Calculated properties

* Si3H8* → SiH3SiH2* + SiH3* on Br-precovered, Si-terminated NbSi2(10-12) (6.5 Br/nm²), 1.53 nm² cell: rev-vdW-DF2 (remark: not checked against measurements; the surface itself rearranges; an adsorbed state may be short-lived; the layer rearranges into a higher form than its reference, and a lower one may exist) reaction energy (each species adsorbed separately) -0.48 eV
* amorphous Al2O3 on amorphous InGaZnO4, O atom (bonded to 3 Al at 1.72 to 1.93 Å; 2.9 Å from the defect's centre; 2.9 Å into the amorphous Al2O3 from the interface) at an O vacancy with 2 N in place of 2 O beside it (charge +3; spin moment 1 μB; 0.5 Å into the amorphous Al2O3 from the interface) in a stack: PBEsol ΔSCF on HSE06 geometries (remark: atoms' shifts narrowly missed their lab check; one small model of the interface; the mean of any spin-split line; includes a wider rearrangement of the stack; an unsure alignment; atoms move off their sites) core-level O 1s binding-energy shift (relative to the mean line inside the amorphous Al2O3 without the defect) 0.84 eV
* amorphous In-Ga-Zn-O (In:Ga:Zn = 1:2:1), O atom (bonded to 2 In and 1 Ga; 3.31 Å from the defect) at interstitial H (charge +1; as a hydroxyl; nearest metals In at 2.6 Å, Zn at 2.7 Å, In at 2.8 Å, Zn at 2.9 Å and In at 3.0 Å): HSE06 on r2SCAN geometries (remark: such values missed their lab check; a learned potential made the glass) quadrupole coupling C_Q of ¹⁷O 5.74 MHz
* GaN, As–Zn defect pair (As_{N}–Zn_{Ga}), charge 0, spin 1/2, about Cs symmetry, nucleus: Ga with 3 N at 1.92 to 1.94 Å and 1 As at 2.28 Å, 2.28 Å from the atom with the most spin, mean of 2 alike: DD-PBE0 on HSE06 geometries (remark: the isotropic part lacks core polarization) isotropic ⁶⁹Ga hyperfine coupling a -38.6 MHz, axial ⁶⁹Ga hyperfine coupling b (A∥ = a + 2b) 3.95 MHz
* aqueous wet-etch step in which two HF together break the Si-N bond of the SiCN model Si(CH3)(NH2)2-NHSiH3, 3 further explicit waters, etchant at 1 mol/L, its parts already together, associative path: r2SCAN-D4/SMD//B3LYP-D4 (remark: this method missed its lab check; the change with temperature is unreliable; probably overstates the barrier, as another protonated group would leave first; ωB97M-V's Si-N barriers are far below those from measured etch rates) log10 of the Eyring rate per bond in s⁻¹ (80 °C, 1 mol/L of preassociated etchant) 6.7
* ordered Hf0.5Zr0.5O2 in Pc, No. 7, substitutional Co impurity at the Hf site (Co_{Hf}), polar orthorhombic phase, Hf and Zr in alternate (001) planes, charge 0, spin 5/2, about C1 symmetry, nucleus: O with 1 Hf at 2.02 Å, 1 Co at 2.09 Å and 1 Zr at 2.12 Å, 2.09 Å from the atom with the most spin: PBEsol on HSE06 geometries (remark: a lower, rearranged state exists) isotropic ¹⁷O hyperfine coupling a -10.9 MHz, axial ¹⁷O hyperfine coupling b (A∥ = a + 2b) -3.83 MHz, quadrupole coupling eQVzz/h of ¹⁷O -2.60 MHz, net spin on the atom (in its Voronoi cell) 0.160 electrons
* thermal ALD of Ru on Ru(10-11) from Ru(dmbd)(CO)3, then O3, then H2, doses: 10 Pa for 2 s then 100 Pa for 10 s then 100 Pa for 10 s, with 5 s purges, dmbd: 2,3-dimethylbutadiene: a mean-field microkinetic model on r2SCAN+rVV10//rev-vdW-DF2 (worse than guessing on published processes) (remark: this model missed its lab check; the precursor already loosens a ligand as it lands; the model has no sink for the precursor's carbon, so any that stays limits growth; no sign that the precursor is stable; saturation is unsure, as dense layers rebuild the surface) highest temperature of the ALD window (scanned from 50 to 400 °C) 400 °C
* β-Si3N4(10-10) surface with 4.5 NH2 and 4.5 NH groups per nm², surface N atom (bonded to 3 H and Si; donating 2 H bonds to N, donating an H bond to O; level with the adsorbate-free surface's top heavy atom) beside reacted acetylacetone (enol) (split into C5H7O2 (with no bond to the surface) and H (on N)), coverage 0.76 per nm²: r2SCAN+rVV10 (remark: other products may be lower) shortest bond length N-H 1.03 Å, longest bond length N-H 1.05 Å, bond length N-Si 1.82 Å, shortest hydrogen-bond length from H to its acceptor (donated to N) 1.82 Å, hydrogen-bond length from H to its acceptor (donated to O) 1.72 Å
* O2 on a fluorinated monoclinic ZrO2(001) slab with 7.5 F in bridging sites per nm², coverage 0.93 per nm², intact: r2SCAN+rVV10 shortest bond from adsorbate O to surface Zr 2.69 Å, largest change in O-O bond length on adsorption -0.001 Å
* a 6-layer stack of BN in Ab Bc Ca Ab Bc Ab stacking, sites lettered from the bottom, anions in capitals: HSE06 on r2SCAN+rVV10 geometries (remark: not checked against measurements) valence band maximum relative to the vacuum above (at K) -6.270 eV, share of the valence band maximum on layer 1 from the bottom 100 %, share of the valence band maximum on layer 2 from the bottom 0.00 %, share of the valence band maximum on layer 3 from the bottom 0.00 %, share of the valence band maximum on layer 4 from the bottom 0.00 %, share of the valence band maximum on layer 5 from the bottom 0.00 %
* gas-phase oxidative addition Ru(Me-amd)2(CO) + HI → RuH(Me-amd)2I(CO), Me-amd: N,N'-dimethylacetamidinate: ωB97X-D3(BJ) (remark: the path may end in a higher isomer of the product) I-H distance (broken bond, in the product) 3.87 Å, I-H Mayer bond order (broken bond, in the product) 0.00, Ru-I distance (new bond in the product) 2.69 Å, Ru-I Mayer bond order (new bond in the product) 0.94, Ru-H distance (new bond in the product) 1.54 Å, Ru-H Mayer bond order (new bond in the product) 0.82
* ZnO, Ag–Li defect pair (Ag_{Zn}–Li_{i}), charge 0, Cs symmetry, local vibrational mode: the 2nd highest of 6: r2SCAN meta-GGA (remark: its lab check passed, but had no case like this; may lie within the host's longitudinal optical band) isotope shift of the harmonic wavenumber (⁶Li in place of ⁷Li at the defect's Li) 10.0 cm-1
* α-Al2O3, Ga–H defect pair (Ga_{Al}–H_{i}), charge 0, spin 1/2, about C3 symmetry, nucleus: O with 4 Al at 1.87 to 1.99 Å and 1 H at 2.02 Å, 2.02 Å from the atom with the most spin, mean of 3 alike: r2SCAN on HSE06 geometries (remark: this charge is never the stable one) quadrupole coupling eQVzz/h of ¹⁷O 2.11 MHz, net spin on the atom (in its Voronoi cell) 0.051 electrons
* Si–Si backbond cleavage by aqueous HF2⁻ at SiH-Si in the H-terminated Si9 dimer cluster model of Si(100), 3 further explicit waters, etchant at 1 mol/L, associative path: r2SCAN-D4/SMD//B3LYP-D4 (remark: this method missed its lab check) Gibbs energy barrier at 25 °C (largest rise from the reactants or any minimum reached first) 106.9 kJ/mol, log10 of the Eyring rate per bond in s⁻¹ (25 °C, 1 mol/L of etchant) -5.9
* parallel-plate capacitor of wurtzite-type Al0.67Sc0.33N(0001) with both Au(001) plates grounded, 8 cation planes thick, ordered alloy with zigzag chains of the rarer cation, fcc Au strained to fit the film, abrupt single-domain model: r2SCAN+rVV10 (remark: not checked against measurements) lower principal strain of the electrode to fit the film (positive if tensile) -3.1 %, higher principal strain of the electrode to fit the film (positive if tensile) 1.2 %
* monoclinic HfO2 in P21/c, C on O's site next to interstitial Cu, charge -1, on the O site with 4 Hf at 2.14 to 2.25 Å: r2SCAN meta-GGA (remark: such values missed their lab check, which had only other elements; the frozen core may make Hf's shifts 10 to 20% too large) initial-state Hf 4f binding-energy shift from the perfect crystal (one atom 2.2 Å from the defect's centre, the lower in value of 2 sorts there) -0.86 eV, initial-state Hf 4f binding-energy shift from the perfect crystal (one atom 2.2 Å from the defect's centre, the higher in value of 2 sorts there) -0.58 eV, initial-state Hf 4f binding-energy shift from the perfect crystal (one atom 2.3 Å from the defect's centre) -0.76 eV, initial-state Hf 4f binding-energy shift from the perfect crystal (one atom 3.1 Å from the defect's centre) -0.74 eV, initial-state Hf 4f binding-energy shift from the perfect crystal (one atom 3.3 Å from the defect's centre) -0.08 eV, initial-state Hf 4f binding-energy shift from the perfect crystal (one atom 3.6 Å from the defect's centre) -0.03 eV